{"formula": "CsTlTiF6 (cesium thallium titanium fluoride)", "sg": "P312", "xc": "PET-MAD-S 1.6 (machine-learned potential)", "B_0 [GPa]": 18}